Computed values

MoOCl₄-then-SiH₃Cl thermal ALD of MoSi₂ on Mo/Si-terminated tetragonal MoSi₂ (110), doses: 10 Pa for 2 s then 100 Pa for 10 s, with 5 s purges by a mean-field microkinetic model on RPBE//rev-vdW-DF2 (worse than guessing on published processes) (remark: this model missed its lab check; some by-products' volatility is assumed; no growth of MoSi2, with solid SiO2 favoured; that may be false, as this functional puts deposition too far uphill; the amount may depend on the film's assumed reach) => net Mo loading per cycle at T = 100 °C 0.00 atoms/nm², net Si loading per cycle at T = 100 °C 0.00 atoms/nm²